DFT results

crystal  symmetry  case  functional  result
LiCoTaO4  P4322  -  PBE+U  lattice constant a 6.148 Å; lattice constant c 8.482 Å
CdI2-type MgBr2  P-3m1  -  PBEsol+D3  volume 26 Å³/atom
CdIn2SnSb4  Cm  +1.5% biaxial strain in the (001) plane, other dimensions held  PBEsol  mean distance to the nearest neighbour 2.829 Å; shortest distance from Cd to its first shell of neighbours 2.799 Å; longest distance from Cd to its first shell of neighbours 2.872 Å
CrGaF5  Immm, No. 71  (010) in-plane biaxial strain of +4.5%  PBEsol  lattice constant a 3.917 Å; lattice constant b 6.129 Å; lattice constant c 7.987 Å; density 3.754 g/cm³; mean distance to the nearest neighbour 1.934 Å; shortest distance from Ga to its first shell of neighbours 1.865 Å